Computed values

| Crystal | Symmetry | Method | Energy above hull [meV/atom] | Cohesive energy [eV/atom] | Density [g/cm³] | Formation energy with spin-orbit coupling [eV/atom] |
|---|---|---|---|---|---|---|
| Na2YGaI6 | R3 | r²SCAN+rVV10 | 54 | 3.10 | 4.19 | -1.250 |
| Tl3KSb2Se6 | No. 12 | r²SCAN+rVV10 | 24 | 2.99 | 6.69 | -0.478 |